First-principles data

MoCpCl2 adsorbed on Mo(110) by rev-vdW-DF2 (remark: this method missed its lab check; some starts fell apart, so it may be short-lived) => E_form using solid Mo and CH4, HCl and H2 gases as references 1.10 eV
interstitial O2 in a-InGaZnO4, at a site beside a void where it rests at charge 0 as a triplet O2 molecule, with O bonded to In at 2.62 Å, and O bonded to no metal, Fermi level at the conduction band minimum, against O2 gas by HSE06 (remark: a learned potential made the glass; not checked against measurements, and a related check on crystals missed; without dispersion; one site in one model; includes a lasting rearrangement of the glass) => E^f (q = -2) -0.59 eV
CHNH adsorbed on Ru(10-15) by optB88-vdW//rev-vdW-DF2 (remark: the same calculation in rev-vdW-DF2 missed its lab check) => formation energy relative to CH4(g), NH3(g) and H2(g) 0.39 eV
Ti(NH3)Cp adsorbed on N/Ti-terminated TiN(100) by r2SCAN+rVV10//rev-vdW-DF2 (remark: the same calculation in rev-vdW-DF2 missed its lab check) => E_form using solid Ti and CH4, NH3 and H2 gases as references 4.62 eV
self-trapped holes (a peroxide at charge +2) in amorphous In-Ga oxide (In:Ga = 1:5), on atoms within a few Å of an O site at the top of the valence band, originally bonded to Ga at 1.77 Å, Ga at 1.79 Å, Fermi level at the conduction band minimum, against the perfect film by DD-PBE0 (remark: a learned potential made the glass; not checked against measurements, and a related check on crystals missed; a single hole may be bound too weakly; one site in one model) => E^f (q = +1) 2.77 eV
an O vacancy near the interface of amorphous ZrO2 on amorphous Al2O3, 0.1 Å into the amorphous Al2O3 from interface 1, at a site bonded to 1 Al + 2 Zr, Fermi level at the VBM of amorphous ZrO2, against O2 molecules by HSE06 (remark: one site in one model; a nearby site is lower; a lower state of another sort isn't counted; not checked against measurements) => defect formation energy E_f for q = 0 6.53 eV
O_i in a-In-Ga-Zn-O (In:Ga:Zn = 1:3:6), at a site where it rests at charge 0 as a peroxide ion, with O bonded to Ga at 1.92 Å, Zn at 2.13 Å, Zn at 2.19 Å, and O bonded to Zn at 2.08 Å, Ga at 2.08 Å, Fermi level at the conduction band minimum, against ½O2 by HSE06 (remark: a learned potential made the glass; not checked against measurements, and a related check on crystals missed; a single hole may be bound too weakly; one site in one model; a lower form of another sort isn't counted) => E^f (q = -1) 0.19 eV
NH adsorbed on Si-terminated ZrSi2(021) (axes c < a < b) by optB88-vdW//rev-vdW-DF2 (remark: the same calculation in rev-vdW-DF2 missed its lab check) => energy of formation from NH3(g) and H2(g) -1.09 eV
atomic Ir adsorbed on Ir(211) by r2SCAN+rVV10//rev-vdW-DF2 (remark: the same calculation in rev-vdW-DF2 missed its lab check) => ΔE_f (reference: Ir(s)) 0.51 eV
N on O's site in amorphous In2O3, at an O site originally bonded to In at 2.10 Å, In at 2.18 Å, In at 2.21 Å, In at 2.22 Å, Fermi level at the conduction band minimum, against ½N2 and ½O2 by HISS (remark: a learned potential made the glass; not checked against measurements, and a related check on crystals missed; a single hole may be bound too weakly; one site in one model) => E^f (q = 0) 4.81 eV
Co(CO)(NO) on Co(0001) by rev-vdW-DF2 (remark: this method missed its lab check; a ligand is bound by another atom than usual) => ΔE_f (vs. Co(s), CH4(g), H2O(g), NH3(g), H2(g)) 3.37 eV
F_i in a-In-Ga-Zn-O (In:Ga:Zn = 3:1:1), at a site where it rests at charge -1 as a fluoride ion, with F bonded to In at 2.17 Å, Ga at 2.18 Å, In at 2.21 Å, Fermi level at the conduction band minimum, against ½F2 by r2SCAN (remark: a learned potential made the glass; not checked against measurements; one site in one model) => E^f (q = -1) -2.85 eV
interstitial Cl in amorphous In-Zn oxide (In:Zn = 1:1), at a site where it rests at charge -1 as a chloride ion, with Cl bonded to Zn at 2.51 Å, In at 2.58 Å, Zn at 2.70 Å, In at 2.80 Å, In at 2.89 Å, Fermi level at the conduction band minimum, against ½Cl2 by r2SCAN (remark: a learned potential made the glass; not checked against measurements; one site in one model) => E^f (q = -1) -0.81 eV
an O vacancy near the interface of HfO2/SiO2 on Si(110), 3.5 Å into the amorphous HfO2 from interface 2, the first interface of SiO2 with HfO2, at a site bonded to 3 Hf, Fermi level at the VBM of Si, against O2 molecules by HSE06 (remark: one site in one model; the defect moves or rebonds away from this site; not checked against measurements) => defect formation energy E_f for q = +1 4.50 eV
atomic Si adsorbed on Si-terminated Mo5Si3(110) by optB88-vdW//rev-vdW-DF2 (remark: the same calculation in rev-vdW-DF2 missed its lab check) => energy of formation from SiH4(g) and H2(g) 0.14 eV
interstitial N2 molecule in a-InGaZnO of composition In:Ga:Zn = 10:1:1, at a site beside a void where it rests at charge 0 as an N2 molecule, with N bonded to In at 2.61 Å, and N bonded to no metal, Fermi level at the conduction band minimum, against N2 gas by HSE06 (remark: a learned potential made the glass; not checked against measurements; without dispersion; one site in one model) => E^f (q = 0) 1.84 eV
self-trapped holes (a peroxide at charge +2) in amorphous Ga-Zn oxide (Ga:Zn = 5:1), on atoms within a few Å of an O site at the top of the valence band, originally bonded to Zn at 1.89 Å, Ga at 1.90 Å, Zn at 1.95 Å, Fermi level at the conduction band minimum, against the perfect film by r2SCAN (remark: a learned potential made the glass; not checked against measurements, and a related check on crystals missed; a single hole may be bound too weakly; one site in one model; the holes would rather be in the valence band) => E^f (q = +1) 2.29 eV
H adatom on Al/Ni-terminated NiAl(110) at an initial I coverage of 3.2 nm⁻², 0.94 nm² cell by rev-vdW-DF2 (remark: this method missed its lab check on clean surfaces) => formation energy referenced to gas-phase H2 -0.31 eV, shift in adsorption energy vs. the clean surface (positive if weaker) 0.00 eV
adsorbed CH3N on the Ru/Si-terminated (110) surface of CsCl-type RuSi by rev-vdW-DF2 (remark: this method missed its lab check) => formation energy relative to CH4(g), NH3(g) and H2(g) 0.58 eV
HfO2/Si(001) interface with a nearby oxygen vacancy, 2.6 Å into the amorphous HfO2 from interface 2, the lower (001) face of Si against HfO2, at a site bonded to 3 Hf, Fermi level at the VBM of Si, against O2 molecules by HSE06 (remark: one site in one model; a lower structure may be missing; not checked against measurements) => defect formation energy E_f for q = +2 3.30 eV
substitutional Cl at the O site in a-InGaZnO with In:Ga:Zn = 1:1:4, mean over sites, Fermi level at the conduction band minimum, against ½Cl2 and ½O2 by HISS (remark: a learned potential made the glass; not checked against measurements; some of its traps are shallow in r2SCAN, and may ionise in a larger cell) => E^f (q = -1) 2.69 eV
CH2CHC adsorbed on Si-terminated NiSi2(111) by RPBE//rev-vdW-DF2 (remark: the same calculation in rev-vdW-DF2 missed its lab check) => energy of formation from CH4(g) and H2(g) 4.53 eV
Cl on O's site in amorphous In-Ga-Zn oxide (In:Ga:Zn = 2:1:2), at an O site originally bonded to Ga at 1.80 Å, Zn at 1.96 Å, In at 2.10 Å, Fermi level at the conduction band minimum, against ½Cl2 and ½O2 by r2SCAN (remark: a learned potential made the glass; not checked against measurements; one site in one model; in a larger cell the conduction band may take its electrons) => E^f (q = -1) 5.90 eV
Co/Si-terminated CoSi(100) with adsorbed SiH2 by optB88-vdW//rev-vdW-DF2 (remark: the same calculation in rev-vdW-DF2 missed its lab check) => energy of formation from SiH4(g) and H2(g) -0.74 eV